{"formula": "monoclinic Sc2TiRu3Si3", "sg": "Cm", "xc": "HSE06", "electronic DOS in a window of about ±0.4 eV centered on the Fermi energy [states/eV per atom]": 0.266}